Computed values

r²SCAN predicts that Pb substituting for Pd in Ba6PdN in C2/m (25% Pb) has an electronic density of states near the Fermi level (within about 0.4 eV) of 0.974 states/eV per atom.
r²SCAN predicts that BaCaCuO$_3$ in P$\bar{1}$ has an electronic density of states near the Fermi level (within about 0.4 eV) of 0.121 states/eV per atom.
LDA gives Y$_3$IrRhPtZn$_3$ in P3 an electronic density of states near the Fermi level (within about 0.4 eV) of 0.558 states/eV per atom.
r2SCAN-L gives Cu on the Zn site (Cu$_{Zn}$) in Ti$_3$ZnN in Cmcm (25% Cu) an electronic density of states near the Fermi level (within about 0.4 eV) of 0.722 states/eV per atom.
HSE predicts that La$_2$Pt$_3$NiIn$_2$ in P3m1 has an electronic density of states near the Fermi level (within about 0.4 eV) of 0.424 states/eV per atom.
LDA predicts that Ag on the Cu site (Ag$_{Cu}$) (site 1 of 4) in Cu$_9$Sn$_2$Sb in C2/m (1 in 36) has an electronic density of states near the Fermi level (within about 0.4 eV) of 0.289 states/eV per atom.
r2SCAN+rVV10 gives a neutral Ni-on-Sb antisite (Ni$_{Sb}$) (4-fold site) in La$_2$IrNi$_4$Sb$_3$ in P$\bar{4}$m2 (30-atom cell) an electronic density of states near the Fermi level (within about 0.4 eV) of 0.844 states/eV per atom.
optB88-vdW gives In on the Hf site (In$_{Hf}$) in Hf$_4$Co$_7$Ge$_6$ in Im$\bar{3}$m (1 in 8) an electronic density of states near the Fermi level (within about 0.4 eV) of 0.518 states/eV per atom.